At the ωB97M-V//ωB97X-D3(BJ) level, gaseous BFBr (name: bromofluoroboron) shows a B 2s share of the orbital emptied by vertical ionization of 34 %, a B 2p share of the orbital emptied by vertical ionization of 28 %, a Br 4p share of the orbital emptied by vertical ionization of 22 %, a F 2p share of the orbital emptied by vertical ionization of 7 %, a share of the orbital emptied by vertical ionization that lies outside the free atoms' occupied shells of 9 % and a root-mean-square radius of the orbital emptied by vertical ionization of 1.6 Å.